InGaZnO4 (space group P2/m), defect pair of a Mg-for-Zn substitution and an O interstitial (Mg_Zn–O_i), +2 charge state, Ga and Zn arranged in ordered rows by r2SCAN meta-GGA → q_Bader(Zn) for one atom 3.1 Å from the defect center 1.33 e, q_Bader(In) for one atom 3.2 Å from the defect center 1.94 e, O Bader charge averaged over 2 atoms located 3.3 Å from the center of the defect -1.28 e, q_Bader(In) for one atom 3.4 Å from the defect center 1.94 e, q_Bader(O) for one atom 3.4 Å from the defect center -1.27 e, q_Bader(O) for one atom 3.6 Å from the defect center -1.25 e